Computed values

gaseous YH3⁻, doublet, anion of: yttrium trihydride by ωB97X-D3(BJ) -> zero-point energy 0.322 eV
bare monoclinic HfO2(-111), C atom (in C2H6N; bonded to 3 H and N; one of 2 alike) of the adsorbed product of the step Hf(NMe2)4 → Hf(NMe2)3* + NMe2*, coverage 0.76 per nm² by PBEsol ΔSCF on r2SCAN+rVV10 geometries (remark: its lab check passed, but had no case like this; the product may have lower forms) -> core-level C 1s binding energy (from the vacuum level of the adsorbate-free surface, calibrated to one measured line) 289.90 eV
Os [P6_3/mmc], unsupported nanowire of diameter 0.44 nm with its axis along [2-1-10], made, 3 atoms per period by r2SCAN (remark: this method missed its lab check on elements' work functions; magnetic here, unlike the bulk, perhaps spuriously) -> work function 4.61 eV
gas-phase dissociative ionization e⁻ + C3H8 → iPr⁺ + H + 2 e⁻, parent molecule: propane by B2GP-PLYP-D3(BJ)//ωB97X-D3(BJ) (remark: this method's mean absolute error is over its lab check's limit) -> thermochemical threshold energy at 0 K 11.39 eV